First-principles data

| formula | symmetry | system | theory | remark | result |
|---|---|---|---|---|---|
| Fe$_{5}$Ir(1 0 1) surface | P4/mmm, #123 | 10.7 Å slab | r²SCAN+rVV10 | - | mean density of states in a window of roughly ±0.2 eV centred on E$_{F}$ 0.564 states/eV per atom; spin polarization near the Fermi level -41.62 %; maximum spin magnetic moment on a single atom 3.308 μ_B |
| AgNiS$_{2}$(11$\bar{2}$0) surface | P6$_{3}$/mmc, #194 | 6.6 Å slab | PBEsol | - | mean density of states in a window of roughly ±0.2 eV centred on E$_{F}$ 0.703 states/eV per atom |
| MgSn$_{5}$(10$\bar{1}$0) surface | P$\bar{6}$2m, #189 | 4.9 Å slab | BEEF-vdW | doubtful | mean density of states in a window of roughly ±0.2 eV centred on E$_{F}$ 0.771 states/eV per atom |
| VWFe$_{2}$ | P4/mmm, #123 | - | HSE06 | - | mean density of states in a window of roughly ±0.2 eV centred on E$_{F}$ 0.280 states/eV per atom; average Fermi velocity 6.037 10⁵ m/s |
| Mn3Ga2Al2 | C2/m | (100) surface, 4.0 Å film | HISS | - | mean density of states in a window of roughly ±0.2 eV centred on E$_{F}$ 0.464 states/eV per atom; spin polarization near the Fermi level -25.17 %; maximum spin magnetic moment on a single atom 4.336 μ_B |
| TiCoAl | I4mm | (100) surface, 5.6 Å film | PBEsol | - | mean density of states in a window of roughly ±0.2 eV centred on E$_{F}$ 0.923 states/eV per atom; spin polarization near the Fermi level 28.42 %; maximum spin magnetic moment on a single atom 0.623 μ_B |
| MgSc$_{2}$Fe(1 1 0) surface | P4/mmm, #123 | 4.4 Å slab | MS1 | - | mean density of states in a window of roughly ±0.2 eV centred on E$_{F}$ 1.079 states/eV per atom; spin polarization near the Fermi level -17.39 %; maximum spin magnetic moment on a single atom 2.271 μ_B |
| IrO$_{2}$ (iridium oxide) | - | (100) thin film, film thickness ~9 Å | PBEsol | - | mean density of states in a window of roughly ±0.2 eV centred on E$_{F}$ 0.717 states/eV per atom |
| ordered In$_{0.6}$Ga$_{0.4}$Te(1 1 0) surface | I4/mmm, #139 | 9.1 Å slab | PBEsol | doubtful | mean density of states in a window of roughly ±0.2 eV centred on E$_{F}$ 0.438 states/eV per atom |
| Zr$_{4}$SnPN$_{2}$ | P$\bar{6}$m2, #187 | - | PBEsol | - | mean density of states in a window of roughly ±0.2 eV centred on E$_{F}$ 0.334 states/eV per atom; isotropic shear modulus μ (Hill approximation) 95.59 GPa; isotropic Young's modulus in the Voigt–Reuss–Hill (VRH) scheme 241.4 GPa; elastic modulus C$_{11}$ 268.5 GPa; elastic modulus C$_{12}$ 108.8 GPa; elastic modulus C$_{13}$ 118.2 GPa |
| SrNi$_{5}$P$_{2}$(1 0 0) surface | Immm, #71 | 9.1 Å slab | optPBE-vdW | - | mean density of states in a window of roughly ±0.2 eV centred on E$_{F}$ 0.683 states/eV per atom |
| Hf$_{2}$PtAu | P2$_{1}$/m, #11 | - | r²SCAN+SOC | - | mean density of states in a window of roughly ±0.2 eV centred on E$_{F}$ 0.535 states/eV per atom |
| Ca$_{5}$Ag$_{4}$Zn | - | (101) thin film, approx. thickness: 7 Å, orientation: {510} (parent cubic basis), substitution: Au for outermost Ag | PBEsol | - | mean density of states in a window of roughly ±0.2 eV centred on E$_{F}$ 0.621 states/eV per atom |
| In4GeS3 | I4/mmm | (100) surface, 13.9 Å film | HSE06 | - | mean density of states in a window of roughly ±0.2 eV centred on E$_{F}$ 0.216 states/eV per atom |
| Sc$_{4}$InC$_{2}$S(11$\bar{2}$0) surface | P$\bar{6}$m2, #187 | 6.7 Å slab | HISS | - | mean density of states in a window of roughly ±0.2 eV centred on E$_{F}$ 0.183 states/eV per atom |
| ScPtCu(1 0 0) surface | I4mm, #107 | 8.4 Å slab | WC | - | mean density of states in a window of roughly ±0.2 eV centred on E$_{F}$ 0.472 states/eV per atom |